Computed values

1. rs-GaN with 8.33 cation% Mg and 4.17 cation% Ta, zero pressure, one Ga42Mg4Ta2N48 SQS: r²SCAN+rVV10 volume per cation site 18.98 Å^3
2. (Mg, Zr) co-doped layered hexagonal AlN with 16.7% Mg and 16.7% Zr on the cation sites, layers held flat, +2% biaxial strain relative to the wurtzite phase's (0001) plane, one Al32Mg8Zr8N48 SQS cell: r²SCAN+rVV10 volume per cation site 21.05 Å^3, c/a ratio 1.343, σin-plane, mean (+ tensile, − compressive) -13.7 GPa
3. (Zn, Si) co-doped layered hexagonal GaN with 16.7% Zn and 16.7% Si on the cation sites, layers held flat, +2% biaxial strain relative to the wurtzite phase's (0001) plane, one Ga32Zn8Si8N48 SQS cell: r²SCAN+rVV10 volume per cation site 21.53 Å^3, c/a ratio 1.501, σin-plane, mean (+ tensile, − compressive) -7.3 GPa
4. antipolar orthorhombic (Pbca) HfO2 with Gd on 12.5% of the cation sites and F on 6.25% of the anion sites, stress-free, one quasi-random Hf28Gd4O60F4 cell: r²SCAN+rVV10 volume per cation site 34.01 Å^3